interstitial C near the a-Al2O3/a-InGaZn4O7 interface, 0.1 Å into the amorphous Al2O3 from interface 2, bonded to 2 O + 1 Zn at charge +3, bonded to 1 Ga + 1 O + 1 Zn at charge 0; TASK (remark: one site in one model; a metastable level in HSE06; includes a wider rearrangement of the stack; the same calculation in HSE06 missed its lab check); transition level above valence band of amorphous InGaZn4O7 (+1/0) 2.10 eV
interstitial O near the interface of amorphous HfO2 on amorphous InGaZn4O7, 1.0 Å into the amorphous InGaZn4O7 from interface 2, bonded to 2 O at charge +2, bonded to 2 Hf + 1 Zn at charge -2; r²SCAN (remark: one site in one model; a metastable level in HSE06; the glass itself may hold the carrier; the same calculation in HSE06 missed its lab check); transition level above valence band of amorphous InGaZn4O7 (+2/+1) 0.44 eV